hybrid DFT (HSE06) predicts that PtAg8 [I4/mmm, #139] has a density of states within about 0.2 eV of the Fermi energy of 0.219 states/eV per atom.
GW (G₀W₀@r2SCAN) predicts that Mg2SiO4 [P-3m1, #164] (biaxially strained by +1.5% in the (0001) plane) has a computed smallest valence-to-conduction band gap at the same k-point of 7.687 eV. Measurements on unstrained Mg2SiO4 (forsterite, olivine, Pnma) find a band gap of 8.8 eV (approximate).
DFT (PBEsol) predicts that LiCuGa2Se4 [I-42m, #121] (-0.5% uniaxial strain parallel to [100]) has an average volume per atom of 21.9 A^3/atom.
PET-OMat-S (machine-learned potential) gives KBaAs [F-43m, #216] a speed of sound (longitudinal, polycrystalline) of 2.978 km/s, a polycrystalline transverse sound velocity of 1.513 km/s and a Debye temperature derived from elastic moduli of 146.9 K.
DFT (PBEsol) predicts that Cu2Ni [Cmcm, #63] (using the Cu2Al cell parameters) has an intrinsic resistivity at 300 K of 4.0 micro-ohm cm.
DFT (r2SCAN) gives Li2BaHfO4 [I-42m, #121] a CBM effective mass of 0.57 m_0.
GFN1-xTB (tight binding) gives Pb4SSe2Te [P4/mmm, #123] (remark: without LO-TO splitting) a highest-frequency Γ mode without LO–TO splitting of 243 1/cm.
PET-OMat-S (machine-learned potential) gives MgCd4Se2Te3 [R3m] a frequency of the lowest Γ-point optical mode (negative values denote imaginary frequencies) of 21.72 1/cm.
hybrid DFT (HSE06) gives AgCd2AlS4 [I-42m, #121] a formation enthalpy of -0.82 eV per atom.
DFT (r2SCAN) gives CsAgS [P63/mmc] a hole effective mass (harmonic mean over directions) of 0.270 m_0.
PET-OMat-S+D3(BJ) (machine-learned potential) predicts that CuAu-I ordered InGaAs2 (ε = +3% along [001], all other strain components zero) has a frequency of the lowest Γ-point optical mode (negative values denote imaginary frequencies) of 53.29 1/cm.
DFT (PBEsol) predicts that VRhCoZn [I-4m2, #119] (P = 20 GPa) has a density of states within about 0.2 eV of the Fermi energy of 0.476 states/eV per atom and a mean Fermi speed of 4.150 10⁵ m/s.
DFT (LDA) gives WRh [P4/mmm, #123] a bulk modulus B0 of 346 GPa.
DFT (PBEsol) gives Cu2CrAlO4 [C2/m] a bulk modulus B0 of 175 GPa.
hybrid DFT (HSE06) predicts that KIrTe2 [P-3m1] has a frequency of the lowest Γ-point optical mode (negative values denote imaginary frequencies) of 88.33 1/cm.
DFT (PBEsol) gives Hf3Zr [Pmm2, #25] a ν (Hill average) of 0.298, a speed of sound (longitudinal, polycrystalline) of 3.868 km/s, a polycrystalline transverse sound velocity of 2.076 km/s and a Debye temperature derived from elastic moduli of 247.0 K.